Calculated properties

Compound & Space group & System & Theory & Remark & Result \\
\hline
Nb2CAs MAX phase & P63/mmc & DFT-r2SCAN optimised crystal structure & r2SCAN + SOC + Boltzmann transport with a constant mean free path & the same calculation in r2SCAN missed its lab check & ordinary RH at 295 K (H ∥ a, low-field limit, negative if electron-like) -0.582 ×10⁻¹⁰ m³/C; low-field ordinary Hall coefficient RH at 295 K for B ∥ c -1.58 ×10⁻¹⁰ m³/C; ordinary RH at 295 K (low-field limit, directional average, negative if electron-like) -0.915 ×10⁻¹⁰ m³/C \\
PtCaSi & Pnma & r2SCAN-optimized geometry with lattice parameters b < a < c & r2SCAN + SOC + Boltzmann transport with a constant mean free path & the same calculation in r2SCAN missed its lab check; a component's sign depends on the scattering that is assumed & ordinary RH at 295 K (H ∥ a, low-field limit, negative if electron-like) 2.97 ×10⁻¹⁰ m³/C; weak-field ordinary Hall coefficient at 295 K with the magnetic field along the b axis -1.69 ×10⁻¹⁰ m³/C; low-field ordinary Hall coefficient RH at 295 K for B ∥ c -0.467 ×10⁻¹⁰ m³/C; ordinary RH at 295 K (low-field limit, directional average, negative if electron-like) 0.272 ×10⁻¹⁰ m³/C \\
A15 Nb3Te & - & DFT-r2SCAN optimised crystal structure & r2SCAN + Boltzmann transport with a constant mean free path & this method missed its lab check & weak-field ordinary Hall coefficient at 295 K -2.92 ×10⁻¹⁰ m³/C \\
LaNiZn & P-62m & r2SCAN structure & HSE06 + Boltzmann transport with a constant mean free path & the same calculation in r2SCAN missed its lab check & ordinary RH at 295 K (H ∥ a, low-field limit, negative if electron-like) -0.961 ×10⁻¹⁰ m³/C; low-field ordinary Hall coefficient RH at 295 K for B ∥ c 0.295 ×10⁻¹⁰ m³/C; ordinary RH at 295 K (low-field limit, directional average, negative if electron-like) -0.542 ×10⁻¹⁰ m³/C \\
ScRu3C & Pm-3m & r2SCAN structure & LAK + Boltzmann transport with a constant relaxation time & the same calculation in r2SCAN missed its lab check on Hall coefficients for a constant mean free path & weak-field ordinary Hall coefficient at 295 K 2.09 ×10⁻¹⁰ m³/C \\
Cd2PdLa & Cmcm & r²SCAN meta-GGA geometry, axes labelled b, c, a from longest to shortest & PBEsol + Boltzmann transport with a constant mean free path & the same calculation in r2SCAN missed its lab check; a component's sign depends on the scattering that is assumed; so anisotropic that a polycrystal's value can lie far from the mean & ordinary RH at 295 K (H ∥ a, low-field limit, negative if electron-like) 2.40 ×10⁻¹⁰ m³/C; weak-field ordinary Hall coefficient at 295 K with the magnetic field along the b axis 4.03 ×10⁻¹⁰ m³/C; low-field ordinary Hall coefficient RH at 295 K for B ∥ c 4.15 ×10⁻¹⁰ m³/C; ordinary RH at 295 K (low-field limit, directional average, negative if electron-like) 3.52 ×10⁻¹⁰ m³/C \\
Y2CH2 & P-3m1 & DFT-r2SCAN optimised crystal structure & LAK + Boltzmann transport with a constant relaxation time & the same calculation in r2SCAN missed its lab check on Hall coefficients for a constant mean free path; its Fermi surface is small, so slight doping could change this greatly; the mean Hall coefficient's sign depends on the scattering that is assumed & ordinary RH at 295 K (H ∥ a, low-field limit, negative if electron-like) 262 ×10⁻¹⁰ m³/C; low-field ordinary Hall coefficient RH at 295 K for B ∥ c 287 ×10⁻¹⁰ m³/C; ordinary RH at 295 K (low-field limit, directional average, negative if electron-like) 270 ×10⁻¹⁰ m³/C \\
AuZr2 & I4/mmm & DFT-r2SCAN optimised crystal structure & r2SCAN + Boltzmann transport with a constant relaxation time & this method missed its lab check on Hall coefficients for a constant mean free path; the lattice has imaginary phonons at 295 K in one or more functionals & ordinary RH at 295 K (H ∥ a, low-field limit, negative if electron-like) 7.39 ×10⁻¹⁰ m³/C; low-field ordinary Hall coefficient RH at 295 K for B ∥ c 1.37 ×10⁻¹⁰ m³/C; ordinary RH at 295 K (low-field limit, directional average, negative if electron-like) 5.38 ×10⁻¹⁰ m³/C \\
Ba3Li4Sb4 & Immm & r2SCAN-relaxed structure, a < b < c & PBEsol + Boltzmann transport with a constant mean free path & the same calculation in r2SCAN missed its lab check; without dispersion, so weakly bound layers or chains may lie too far apart; it has a gap, or nearly one, in some functional, so may be no metal; a component's sign depends on the scattering that is assumed; so anisotropic that a polycrystal's value can lie far from the mean & ordinary RH at 295 K (H ∥ a, low-field limit, negative if electron-like) 80.3 ×10⁻¹⁰ m³/C; weak-field ordinary Hall coefficient at 295 K with the magnetic field along the b axis 308 ×10⁻¹⁰ m³/C; low-field ordinary Hall coefficient RH at 295 K for B ∥ c 39.5 ×10⁻¹⁰ m³/C; ordinary RH at 295 K (low-field limit, directional average, negative if electron-like) 143 ×10⁻¹⁰ m³/C \\
La2Zn3Ge6 & Cmcm & r2SCAN structure, axes c < a < b & HSE06 + Boltzmann transport with a constant relaxation time & the same calculation in r2SCAN missed its lab check on Hall coefficients for a constant mean free path; so anisotropic that a polycrystal's value can lie far from the mean & ordinary RH at 295 K (H ∥ a, low-field limit, negative if electron-like) -14.1 ×10⁻¹⁰ m³/C; weak-field ordinary Hall coefficient at 295 K with the magnetic field along the b axis 13.3 ×10⁻¹⁰ m³/C; low-field ordinary Hall coefficient RH at 295 K for B ∥ c -20.8 ×10⁻¹⁰ m³/C; ordinary RH at 295 K (low-field limit, directional average, negative if electron-like) -7.19 ×10⁻¹⁰ m³/C \\
Sc5Ge3 & P63/mcm & DFT-r2SCAN optimised crystal structure & r2SCAN + SOC + Boltzmann transport with a constant mean free path & the same calculation in r2SCAN missed its lab check & ordinary RH at 295 K (H ∥ a, low-field limit, negative if electron-like) -5.29 ×10⁻¹⁰ m³/C; low-field ordinary Hall coefficient RH at 295 K for B ∥ c -8.63 ×10⁻¹⁰ m³/C; ordinary RH at 295 K (low-field limit, directional average, negative if electron-like) -6.40 ×10⁻¹⁰ m³/C \\
NiCuSb2 & P-3m1 & r2SCAN structure & r2SCAN + Boltzmann transport with a constant relaxation time & this method missed its lab check on Hall coefficients for a constant mean free path; the mean Hall coefficient's sign depends on the scattering that is assumed & ordinary RH at 295 K (H ∥ a, low-field limit, negative if electron-like) -0.161 ×10⁻¹⁰ m³/C; low-field ordinary Hall coefficient RH at 295 K for B ∥ c 0.426 ×10⁻¹⁰ m³/C; ordinary RH at 295 K (low-field limit, directional average, negative if electron-like) 0.035 ×10⁻¹⁰ m³/C \\
In11Ni6La5 & Cmmm & r2SCAN-relaxed structure, c < a < b & HSE06 + Boltzmann transport with a constant mean free path & the same calculation in r2SCAN missed its lab check; so anisotropic that a polycrystal's value can lie far from the mean & ordinary RH at 295 K (H ∥ a, low-field limit, negative if electron-like) -4.57 ×10⁻¹⁰ m³/C; weak-field ordinary Hall coefficient at 295 K with the magnetic field along the b axis 12.0 ×10⁻¹⁰ m³/C; low-field ordinary Hall coefficient RH at 295 K for B ∥ c -31.2 ×10⁻¹⁰ m³/C; ordinary RH at 295 K (low-field limit, directional average, negative if electron-like) -7.90 ×10⁻¹⁰ m³/C \\
Pt2Ca5 & C2/c & structure optimized with r2SCAN, axes chosen so that a > c > b & r2SCAN + SOC + Boltzmann transport with a constant relaxation time & the same calculation in r2SCAN missed its lab check on Hall coefficients for a constant mean free path & ordinary RH at 295 K (low-field limit, directional average, negative if electron-like) -1.43 ×10⁻¹⁰ m³/C \\
Td-tungsten ditelluride & - & r2SCAN-relaxed structure, a < b < c & HSE06 + Boltzmann transport with a constant relaxation time & the same calculation in r2SCAN missed its lab check on Hall coefficients for a constant mean free path; without dispersion, so weakly bound layers or chains may lie too far apart; its Fermi surface is small, so slight doping could change this greatly; this method found a gap on its coarse mesh, which may be false; so anisotropic that a polycrystal's value can lie far from the mean & ordinary RH at 295 K (H ∥ a, low-field limit, negative if electron-like) -215 ×10⁻¹⁰ m³/C; weak-field ordinary Hall coefficient at 295 K with the magnetic field along the b axis -186 ×10⁻¹⁰ m³/C; low-field ordinary Hall coefficient RH at 295 K for B ∥ c -85.5 ×10⁻¹⁰ m³/C; ordinary RH at 295 K (low-field limit, directional average, negative if electron-like) -162 ×10⁻¹⁰ m³/C \\
CuMg4Y & Cmmm & r2SCAN-relaxed structure, c < a < b & PBEsol + Boltzmann transport with a constant mean free path & the same calculation in r2SCAN missed its lab check; a component's sign depends on the scattering that is assumed; so anisotropic that a polycrystal's value can lie far from the mean & ordinary RH at 295 K (H ∥ a, low-field limit, negative if electron-like) -0.600 ×10⁻¹⁰ m³/C; weak-field ordinary Hall coefficient at 295 K with the magnetic field along the b axis 0.481 ×10⁻¹⁰ m³/C; low-field ordinary Hall coefficient RH at 295 K for B ∥ c -5.21 ×10⁻¹⁰ m³/C; ordinary RH at 295 K (low-field limit, directional average, negative if electron-like) -1.78 ×10⁻¹⁰ m³/C \\
Ga12PdY4 & Im-3m & DFT-r2SCAN optimised crystal structure & r2SCAN + Boltzmann transport with a constant relaxation time & this method missed its lab check on Hall coefficients for a constant mean free path & weak-field ordinary Hall coefficient at 295 K 4.73 ×10⁻¹⁰ m³/C \\
rutile niobium dioxide & P42/mnm & DFT-r2SCAN optimised crystal structure & r2SCAN + Boltzmann transport with a constant mean free path & this method missed its lab check; the lattice has imaginary phonons at 295 K in one or more functionals; so anisotropic that a polycrystal's value can lie far from the mean & ordinary RH at 295 K (H ∥ a, low-field limit, negative if electron-like) -1.96 ×10⁻¹⁰ m³/C; low-field ordinary Hall coefficient RH at 295 K for B ∥ c -0.744 ×10⁻¹⁰ m³/C; ordinary RH at 295 K (low-field limit, directional average, negative if electron-like) -1.55 ×10⁻¹⁰ m³/C \\
TlAuLi2 & F-43m & DFT-r2SCAN optimised crystal structure & r2SCAN + Boltzmann transport with a constant mean free path & this method missed its lab check; the lattice has imaginary phonons at 295 K in one or more functionals & weak-field ordinary Hall coefficient at 295 K 0.596 ×10⁻¹⁰ m³/C \\
PtTaTe5 & Cmcm & r2SCAN-relaxed structure, a < b < c & r2SCAN + SOC + Boltzmann transport with a constant relaxation time & the same calculation in r2SCAN missed its lab check on Hall coefficients for a constant mean free path; without dispersion, so weakly bound layers or chains may lie too far apart; so anisotropic that a polycrystal's value can lie far from the mean & ordinary RH at 295 K (H ∥ a, low-field limit, negative if electron-like) -1.41 ×10⁻¹⁰ m³/C; weak-field ordinary Hall coefficient at 295 K with the magnetic field along the b axis 6.23 ×10⁻¹⁰ m³/C; low-field ordinary Hall coefficient RH at 295 K for B ∥ c -11.5 ×10⁻¹⁰ m³/C; ordinary RH at 295 K (low-field limit, directional average, negative if electron-like) -2.22 ×10⁻¹⁰ m³/C \\
ScNiSn & Pnma & r2SCAN structure, axes b < a < c & HSE06 + Boltzmann transport with a constant relaxation time & the same calculation in r2SCAN missed its lab check on Hall coefficients for a constant mean free path; so anisotropic that a polycrystal's value can lie far from the mean & ordinary RH at 295 K (H ∥ a, low-field limit, negative if electron-like) 7.27 ×10⁻¹⁰ m³/C; weak-field ordinary Hall coefficient at 295 K with the magnetic field along the b axis 0.688 ×10⁻¹⁰ m³/C; low-field ordinary Hall coefficient RH at 295 K for B ∥ c 2.41 ×10⁻¹⁰ m³/C; ordinary RH at 295 K (low-field limit, directional average, negative if electron-like) 3.45 ×10⁻¹⁰ m³/C \\
GaPtLu & Pnma & r2SCAN-optimized geometry with lattice parameters b < a < c & LAK + Boltzmann transport with a constant mean free path & the same calculation in r2SCAN missed its lab check; a component's sign depends on the scattering that is assumed; so anisotropic that a polycrystal's value can lie far from the mean & ordinary RH at 295 K (H ∥ a, low-field limit, negative if electron-like) 2.83 ×10⁻¹⁰ m³/C; weak-field ordinary Hall coefficient at 295 K with the magnetic field along the b axis -0.054 ×10⁻¹⁰ m³/C; low-field ordinary Hall coefficient RH at 295 K for B ∥ c -0.724 ×10⁻¹⁰ m³/C; ordinary RH at 295 K (low-field limit, directional average, negative if electron-like) 0.686 ×10⁻¹⁰ m³/C \\
potassium (K) & Cmcm & r2SCAN-relaxed structure, a < b < c & LAK + Boltzmann transport with a constant mean free path & the same calculation in r2SCAN missed its lab check; in the main functional it relaxed into a higher symmetry & ordinary RH at 295 K (H ∥ a, low-field limit, negative if electron-like) -4.88 ×10⁻¹⁰ m³/C; weak-field ordinary Hall coefficient at 295 K with the magnetic field along the b axis -4.86 ×10⁻¹⁰ m³/C; low-field ordinary Hall coefficient RH at 295 K for B ∥ c -4.80 ×10⁻¹⁰ m³/C; ordinary RH at 295 K (low-field limit, directional average, negative if electron-like) -4.85 ×10⁻¹⁰ m³/C \\
GaRhZr & P-62m & DFT-r2SCAN optimised crystal structure & r2SCAN + Boltzmann transport with a constant mean free path & this method missed its lab check; the bands' parts of the mean Hall coefficient nearly cancel, so unequal scattering could change even its sign; so anisotropic that a polycrystal's value can lie far from the mean & ordinary RH at 295 K (H ∥ a, low-field limit, negative if electron-like) -1.85 ×10⁻¹⁰ m³/C; low-field ordinary Hall coefficient RH at 295 K for B ∥ c 6.36 ×10⁻¹⁰ m³/C; ordinary RH at 295 K (low-field limit, directional average, negative if electron-like) 0.883 ×10⁻¹⁰ m³/C \\